Simulation summary

Q: What does r²SCAN+U give for monoclinic Sr2CoTeO6 in #14?
A: The hole eff. mass (8° from bc-plane normal) is 2.6 m_0, the effective mass of holes in the b direction is 2.9 m_0 and the m_h at 8° to [001] is 3.3 m_0.